Calculated properties

Q: What does r²SCAN give for a Ga atom (bonded to 4 O; 3.90 Å from the defect) at an O vacancy holding one H (charge +1; as H on metal; the missing O was bonded to 1 Ga and 2 Zn; nearest metals Zn at 1.7 Å, Zn at 2.0 Å, Ga at 2.9 Å, Ga at 3.0 Å and Ga at 3.4 Å) in amorphous Ga-Zn oxide (Ga:Zn = 1:1) (remark: such values missed their lab check; a learned potential made the glass)?
A: The ⁷¹Ga quadrupole coupling constant (C_Q) is 15.8 MHz and the η (EFG) is 0.82.